Task: estimate the LAK with a full core hole on r2SCAN geometries result for an O atom (neighbours Ga at 1.87 Å (which has 4 O), Ga at 1.92 Å (3 O), In at 2.09 Å (5 O); 2.3 Å from the defect) at an O vacancy (charge 0; the missing O was bonded to 1 In, 1 Ga and 1 Zn; nearest metals Ga at 1.4 Å, Zn at 1.6 Å, In at 2.4 Å, Ga at 3.1 Å and In at 3.4 Å) in amorphous In-Ga-Zn oxide (In:Ga:Zn = 1:3:2) (1 eV broadening, energy scale calibrated to ZnO's measured peak) (remark: not checked against measurements; a learned potential made the glass).
Answer: O K-edge absorption cross section at the 1st of 3 peaks 1.03 Mb, O K-edge XAS peak cross-section (peak 2 of 3) 0.70 Mb and σ_abs at the 3rd of 3 O K-edge peaks 0.41 Mb

Task: estimate the r2SCAN with a full core hole result for an O atom (neighbours Ga at 1.77 Å (which has 4 O), Zn at 2.03 Å (4 O), In at 2.14 Å (5 O)) in low-density amorphous structure of InGaZnO4 at 4.75 grams per cubic centimetre (defect-free, quenched sample 3, 1 eV broadening, energy scale calibrated to ZnO's measured peak) (remark: not checked against measurements; a learned potential made the glass).
Answer: O K-edge absorption cross section at the 1st of 3 peaks 0.87 Mb, O K-edge XAS peak cross-section (peak 2 of 3) 1.12 Mb and σ_abs at the 3rd of 3 O K-edge peaks 0.46 Mb

Task: estimate the LAK with a full core hole on r2SCAN geometries result for an O atom (of a hydroxyl; neighbours Zn at 1.98 Å (which has 4 O), In at 2.19 Å (5 O), In at 2.53 Å (6 O); H at 0.970 Å; 0.97 Å from the defect) at interstitial H (charge +1; as a hydroxyl; nearest metals Zn at 2.3 Å, In at 2.6 Å, In at 2.8 Å, Ga at 2.8 Å and Zn at 3.3 Å) in amorphous In-Ga-Zn oxide (In:Ga:Zn = 1:1:2) (1 eV broadening, energy scale calibrated to ZnO's measured peak) (remark: not checked against measurements; a learned potential made the glass).
Answer: O K-edge absorption cross section at the 1st of 3 peaks 1.61 Mb, O K-edge XAS peak cross-section (peak 2 of 3) 0.74 Mb and σ_abs at the 3rd of 3 O K-edge peaks 0.51 Mb

Task: estimate the r2SCAN with half a core hole result for an O atom (neighbours Zn at 1.90 Å (which has 4 O), Zn at 2.04 Å (4 O), In at 2.11 Å (6 O), In at 2.21 Å (6 O)) in amorphous In-Zn-O with In:Zn = 1:1 (defect-free, quenched sample 1, 1 eV broadening, energy scale calibrated to ZnO's measured peak) (remark: not checked against measurements; a learned potential made the glass).
Answer: O K-edge absorption cross section at the 1st of 2 peaks 0.84 Mb and O K-edge XAS peak cross-section (peak 2 of 2) 1.11 Mb

Task: estimate the LAK with a full core hole on r2SCAN geometries result for an O atom (neighbours Zn at 2.00 Å (which has 4 O), Zn at 2.00 Å (4 O), Ga at 2.09 Å (5 O), In at 2.16 Å (6 O)) in a-InGaZnO (In:Ga:Zn = 3:1:2) (defect-free, quenched sample 1, 1 eV broadening, energy scale calibrated to ZnO's measured peak) (remark: not checked against measurements; a learned potential made the glass).
Answer: O K-edge absorption cross section at the 1st of 4 peaks 0.82 Mb, O K-edge XAS peak cross-section (peak 2 of 4) 0.74 Mb, σ_abs at the 3rd of 4 O K-edge peaks 0.74 Mb and peak absorption cross section σ_peak at the oxygen K edge (4th peak out of 4) 0.63 Mb

Q: What does r2SCAN with half a core hole give for an O atom (neighbours In at 2.05 Å (which has 5 O), In at 2.11 Å (6 O), In at 2.22 Å (6 O)) in amorphous In-Ga-Zn oxide (In:Ga:Zn = 4:1:1) (defect-free, quenched sample 2, 1 eV broadening, energy scale calibrated to ZnO's measured peak) (remark: not checked against measurements; a learned potential made the glass)?
A: The O K-edge absorption cross section at the 1st of 3 peaks is 0.94 Mb, the O K-edge XAS peak cross-section (peak 2 of 3) is 0.92 Mb and the σ_abs at the 3rd of 3 O K-edge peaks is 0.39 Mb.

Q: What does LAK with a full core hole on r2SCAN geometries give for an O atom (neighbours Zn at 1.96 Å (which has 4 O), Zn at 2.06 Å (5 O), In at 2.08 Å (5 O), Zn at 2.14 Å (4 O)) in a-InGaZnO (In:Ga:Zn = 3:1:1) (defect-free, quenched sample 4, 1 eV broadening, energy scale calibrated to ZnO's measured peak) (remark: not checked against measurements; a learned potential made the glass)?
A: The O K-edge absorption cross section at the 1st of 4 peaks is 0.82 Mb, the O K-edge XAS peak cross-section (peak 2 of 4) is 0.73 Mb, the σ_abs at the 3rd of 4 O K-edge peaks is 0.52 Mb and the peak absorption cross section σ_peak at the oxygen K edge (4th peak out of 4) is 0.41 Mb.

Q: What does LAK with a full core hole on r2SCAN geometries give for an O atom (neighbours In at 2.12 Å (which has 4 O), In at 2.14 Å (5 O), In at 2.17 Å (6 O)) in amorphous In2O3 (defect-free, quenched sample 3, 1 eV broadening, energy scale calibrated to ZnO's measured peak) (remark: not checked against measurements; a learned potential made the glass)?
A: The O K-edge absorption cross section at the 1st of 4 peaks is 0.82 Mb, the O K-edge XAS peak cross-section (peak 2 of 4) is 0.79 Mb, the σ_abs at the 3rd of 4 O K-edge peaks is 0.66 Mb and the peak absorption cross section σ_peak at the oxygen K edge (4th peak out of 4) is 0.33 Mb.

Task: estimate the r2SCAN with a full core hole result for an O atom (neighbours Ga at 1.91 Å (which has 4 O), Ga at 1.91 Å (4 O), Ga at 1.99 Å (5 O), Ga at 2.23 Å (5 O)) in amorphous Ga2O3 (defect-free, quenched sample 3, 1 eV broadening, energy scale calibrated to ZnO's measured peak) (remark: not checked against measurements; a learned potential made the glass).
Answer: O K-edge absorption cross section at the 1st of 3 peaks 1.43 Mb, O K-edge XAS peak cross-section (peak 2 of 3) 1.03 Mb and σ_abs at the 3rd of 3 O K-edge peaks 0.41 Mb

Q: What does r2SCAN with a full core hole give for an O atom (neighbours Ga at 1.85 Å (which has 4 O), Zn at 1.94 Å (4 O), Zn at 1.99 Å (5 O)) in a-InGaZnO (In:Ga:Zn = 5:1:6) (defect-free, quenched sample 2, 1 eV broadening, energy scale calibrated to ZnO's measured peak) (remark: not checked against measurements; a learned potential made the glass)?
A: The O K-edge absorption cross section at the 1st of 2 peaks is 1.46 Mb and the O K-edge XAS peak cross-section (peak 2 of 2) is 0.73 Mb.

Task: estimate the LAK with a full core hole on r2SCAN geometries result for an O atom (neighbours In at 2.03 Å (which has 6 O), In at 2.06 Å (5 O), In at 2.16 Å (6 O)) in a-InGaZnO (In:Ga:Zn = 2:1:1) (defect-free, quenched sample 4, 1 eV broadening, energy scale calibrated to ZnO's measured peak) (remark: not checked against measurements; a learned potential made the glass).
Answer: O K-edge absorption cross section at the 1st of 3 peaks 0.79 Mb, O K-edge XAS peak cross-section (peak 2 of 3) 0.72 Mb and σ_abs at the 3rd of 3 O K-edge peaks 0.66 Mb

Task: estimate the r2SCAN with a full core hole result for the mean spectrum of 8 random O atoms in amorphous In-Ga oxide (In:Ga = 3:1) (defect-free, quenched sample 4, 1 eV broadening, energy scale calibrated to ZnO's measured peak) (remark: not checked against measurements; a learned potential made the glass).
Answer: O K-edge absorption cross section at the 1st of 2 peaks 0.95 Mb and O K-edge XAS peak cross-section (peak 2 of 2) 0.74 Mb